Crystal, Symmetry, Functional, Result, measured
SrCuScSe3, Cmcm, r2SCAN+rVV10, ρ 5.36 g/cm3; signed distance to the hull of all other phases (positive above) -33 meV/atom; cohesive energy Ec 4.77 eV atom⁻¹, -
AlSi₂P₅, Cmc2₁, r²SCAN, ρ 2.95 g/cm3; signed distance to the hull of all other phases (positive above) 136 meV/atom; cohesive energy Ec 3.90 eV atom⁻¹; electronic density of states at the Fermi level N(EF) 0.06 per eV per atom, -
TiS2, P21/m, GGA-PBE, ρ 3.46 g/cm3; cohesive energy Ec 4.98 eV atom⁻¹, "TiS2 (C6, P-3m1): density = 3.27 g/cm³; TiS2 (CdI2 type, P-3m1): cohesive energy = 326.2 kcal/mol, or 4.715 eV per atom"
SrV₂H₆, Fd3̄m, r²SCAN, ρ 3.68 g/cm3; signed distance to the hull of all other phases (positive above) 4 meV/atom; cohesive energy Ec 3.22 eV atom⁻¹, -
CsFeF₄, I4₁/a, r2SCAN+U, ρ 3.59 g/cm3, -
Zr₄Cd₂Pb, Cmmm, r²SCAN, ρ 8.51 g/cm3; signed distance to the hull of all other phases (positive above) 49 meV/atom; cohesive energy Ec 4.14 eV atom⁻¹; electronic density of states at the Fermi level N(EF) 0.60 per eV per atom, -
YbScAs2, R-3m, r²SCAN, ρ 6.86 g/cm3; signed distance to the hull of all other phases (positive above) -11 meV/atom; cohesive energy Ec 4.46 eV atom⁻¹; electronic density of states at the Fermi level N(EF) 1.03 per eV per atom, -
Ca₃PCl₃, Pm3̄m, r²SCAN, ρ 2.33 g/cm3; signed distance to the hull of all other phases (positive above) -43 meV/atom; cohesive energy Ec 4.25 eV atom⁻¹, -
rhombohedral Sb₂Te₃, -, vdW-DF3-opt2, ρ 6.39 g/cm3; signed distance to the hull of all other phases (positive above) -29 meV/atom; electronic density of states at the Fermi level N(EF) 0.00 per eV per atom, density = 6.57 g/cm³
MgFeBeH₆, P4/n, r²SCAN, ρ 2.71 g/cm3; signed distance to the hull of all other phases (positive above) 104 meV/atom; cohesive energy Ec 2.78 eV atom⁻¹, -
CaMn3Fe3P4, P-6m2, r²SCAN, ρ 5.60 g/cm3; cohesive energy Ec 4.15 eV atom⁻¹; electronic density of states at the Fermi level N(EF) 0.441 per eV per atom, -
Na3Cr2Ti3O10, P2/m, r2SCAN+U, ρ 4.00 g/cm3; signed distance to the hull of all other phases (positive above) 29 meV/atom, -
KNi₃As₂, C2/m, r²SCAN, ρ 5.73 g/cm3; signed distance to the hull of all other phases (positive above) 29 meV/atom; cohesive energy Ec 3.79 eV atom⁻¹; electronic density of states at the Fermi level N(EF) 0.58 per eV per atom, -
BaSrHf2O6, I-42m, r²SCAN, ρ 7.96 g/cm3; signed distance to the hull of all other phases (positive above) 14 meV/atom; cohesive energy Ec 7.00 eV atom⁻¹, -
Tl₂Lu₂SnS₅, R3m, r2SCAN+rVV10, ρ 6.95 g/cm3; signed distance to the hull of all other phases (positive above) 32 meV/atom; cohesive energy Ec 4.70 eV atom⁻¹, -
MnCo₂Rh₃, P4/mmm, r²SCAN, ρ 10.18 g/cm3; signed distance to the hull of all other phases (positive above) 48 meV/atom; cohesive energy Ec 4.94 eV atom⁻¹; electronic density of states at the Fermi level N(EF) 0.79 per eV per atom, -
KFe(CN)₂, Cm, r²SCAN, ρ 2.41 g/cm3; cohesive energy Ec 5.07 eV atom⁻¹, -
MnCr2O5, Cc, r2SCAN+U, ρ 5.06 g/cm3, -
antiperovskite K₃OCl, -, GGA-PBE, ρ 1.97 g/cm3; signed distance to the hull of all other phases (positive above) 17 meV/atom; cohesive energy Ec 2.82 eV atom⁻¹, -
V2O5, Fdd2, r²SCAN, ρ 2.35 g/cm3; cohesive energy Ec 5.79 eV atom⁻¹, "V2O5 (Pmmn): cohesive energy = 5.56 eV per atom; V2O5 (orthorhombic, Pmmn): density = 3.36 g/cm³"
MnPd₂Be, P4/mmm, r²SCAN, ρ 8.93 g/cm3; signed distance to the hull of all other phases (positive above) -6 meV/atom; cohesive energy Ec 4.37 eV atom⁻¹; electronic density of states at the Fermi level N(EF) 0.16 per eV per atom, -
LiAgS, P4₂/ncm, r²SCAN, ρ 4.31 g/cm3; signed distance to the hull of all other phases (positive above) -8 meV/atom; cohesive energy Ec 3.29 eV atom⁻¹, -
KLi₂BAs₂, I4/mmm, r²SCAN, ρ 2.64 g/cm3; signed distance to the hull of all other phases (positive above) 102 meV/atom; cohesive energy Ec 3.17 eV atom⁻¹, -
LiAlS2, I-42d, r2SCAN+rVV10, ρ 2.08 g/cm3; signed distance to the hull of all other phases (positive above) -75 meV/atom; cohesive energy Ec 4.35 eV atom⁻¹, -